Calculated properties

compound  space group  functional  volume [Å³ per atom]
Cs1 Na1 Te1  P4/nmm  DFT-r2SCAN  44.1